Within BEEF-vdW, Li3OCl [Pm-3m] (compare: mixture) is found to have a formation energy in BEEF-vdW of -1.906 eV per atom, a spread of the formation energy over BEEF-vdW's ensemble of 0.234 eV per atom, a spread of the energy above the mixture of its competing phases of 20 meV per atom and a share of the ensemble in which it lies below the mixture of its competing phases of 18 %.
MgPdH [P213] (compare: mixture) was studied in BEEF-vdW, where its formation energy in BEEF-vdW equals -0.354 eV per atom, its spread of the formation energy over BEEF-vdW's ensemble equals 0.072 eV per atom, its spread of the energy above the mixture of its competing phases equals 47 meV per atom and its share of the ensemble in which it lies below the mixture of its competing phases equals 0.0 %.
Cu3KTe3 [Pm-3n, #223] (compare: mixture) was studied in BEEF-vdW, where its formation energy in BEEF-vdW equals -0.291 eV per atom, its spread of the formation energy over BEEF-vdW's ensemble equals 0.064 eV per atom, its spread of the energy above the mixture of its competing phases equals 34 meV per atom and its share of the ensemble in which it lies below the mixture of its competing phases equals 23 %.
Within BEEF-vdW, CdTi3B4 [R-3m, #166] (compare: mixture) is found to have a formation energy in BEEF-vdW of -0.789 eV per atom, a spread of the formation energy over BEEF-vdW's ensemble of 0.079 eV per atom, a spread of the energy above the mixture of its competing phases of 15 meV per atom and a share of the ensemble in which it lies below the mixture of its competing phases of 2 %.
Bi3TeBr7 [P3m1, #156] (compare: mixture) was studied in BEEF-vdW (remark: relaxed again to a c axis 9% longer than its try's), where its formation energy in BEEF-vdW equals -0.704 eV per atom, its spread of the formation energy over BEEF-vdW's ensemble equals 0.056 eV per atom, its spread of the energy above the mixture of its competing phases equals 2 meV per atom and its share of the ensemble in which it lies below the mixture of its competing phases equals 0.0 %.
Sr2MgGe2 [P4/mbm] (compare: mixture) was studied in BEEF-vdW, where its formation energy in BEEF-vdW equals -0.468 eV per atom, its spread of the formation energy over BEEF-vdW's ensemble equals 0.103 eV per atom, its spread of the energy above the mixture of its competing phases equals 14 meV per atom and its share of the ensemble in which it lies below the mixture of its competing phases equals 0.0 %.
AlMgLi2 [F-43m, #216] (compare: mixture) was studied in BEEF-vdW, where its formation energy in BEEF-vdW equals -0.108 eV per atom, its spread of the formation energy over BEEF-vdW's ensemble equals 0.093 eV per atom, its spread of the energy above the mixture of its competing phases equals 24 meV per atom and its share of the ensemble in which it lies below the mixture of its competing phases equals 13 %.
Within BEEF-vdW, Ni2TiTe2 [R-3m] (compare: unasked) is found to have a formation energy in BEEF-vdW of -0.444 eV per atom and a spread of the formation energy over BEEF-vdW's ensemble of 0.084 eV per atom.
Within BEEF-vdW, Sn3NiBa [I4mm, #107] (compare: mixture) is found to have a formation energy in BEEF-vdW of -0.462 eV per atom, a spread of the formation energy over BEEF-vdW's ensemble of 0.095 eV per atom, a spread of the energy above the mixture of its competing phases of 47 meV per atom and a share of the ensemble in which it lies below the mixture of its competing phases of 68 %.
Bi2Ni2La [P4/nmm, #129] (compare: mixture) was studied in BEEF-vdW, where its formation energy in BEEF-vdW equals -0.372 eV per atom, its spread of the formation energy over BEEF-vdW's ensemble equals 0.153 eV per atom, its spread of the energy above the mixture of its competing phases equals 93 meV per atom and its share of the ensemble in which it lies below the mixture of its competing phases equals 35 %.
Li2TbO2 [I4/mmm] (compare: mixture) was studied in BEEF-vdW, where its formation energy in BEEF-vdW equals -2.001 eV per atom, its spread of the formation energy over BEEF-vdW's ensemble equals 0.291 eV per atom, its spread of the energy above the mixture of its competing phases equals 65 meV per atom and its share of the ensemble in which it lies below the mixture of its competing phases equals 0.0 %.
Y4SiSb2Br [I4/mmm] (compare: mixture) was studied in BEEF-vdW, where its formation energy in BEEF-vdW equals -1.066 eV per atom, its spread of the formation energy over BEEF-vdW's ensemble equals 0.172 eV per atom, its spread of the energy above the mixture of its competing phases equals 21 meV per atom and its share of the ensemble in which it lies below the mixture of its competing phases equals 0.0 %.
Within BEEF-vdW, Al3B4N [Cm, #8] (compare: elements) is found to have a formation energy in BEEF-vdW of -0.284 eV per atom and a spread of the formation energy over BEEF-vdW's ensemble of 0.122 eV per atom.
Within BEEF-vdW, ordered Sr0.5Ca3.5Pd [Fm-3m, #225] (compare: mixture) is found to have a formation energy in BEEF-vdW of -0.314 eV per atom, a spread of the formation energy over BEEF-vdW's ensemble of 0.113 eV per atom, a spread of the energy above the mixture of its competing phases of 23 meV per atom and a share of the ensemble in which it lies below the mixture of its competing phases of 2 %.